Zn3SeTe2 (No. 36)
functional: HSEsol
theoretical bandgap: 1.80 eV

ordered SnS1.5Se0.5, sheet
functional: HSE06@PBE
theoretical bandgap: 1.84 eV

Li4CuAsF3 (P6/mmm), +1.2% shear strain between [0001] and [11-20]
functional: GGA-PBEsol
theoretical bandgap: 0.00 eV

zinc-blende GaN
functional: GGA-PBEsol
theoretical bandgap: 1.50 eV
lab value: band gap = 3.3 eV (zincblende, 0 K, direct)

PdTa2S5, sheet
functional: r²SCAN
theoretical bandgap: 0.20 eV

Ga8N5P3 (No. 156), ε_biax = +3% in the (0001) plane
functional: revTPSS
theoretical bandgap: 0.00 eV

cubic PbCsBr3 (No. 221), ε_biax = -0.75% in the (001) plane
functional: GW (G₀W₀@PBE)
theoretical bandgap: 2.05 eV

CaMgPI (R3m)
functional: GLLB-SC
theoretical bandgap: 3.47 eV

ZrIr3Si3Ge (Pm)
functional: GGA-PBE
theoretical bandgap: 0.00 eV

WMo2O9 (No. 164)
functional: HSE
theoretical bandgap: 1.08 eV

LiVO2 (I41/amd), +2.4% uniaxial strain along [110], other dimensions held
functional: GGA-PBE
theoretical bandgap: 0.00 eV

MnHfSr2O6 (No. 123)
functional: WC
remark: not the ground state
theoretical bandgap: 0.00 eV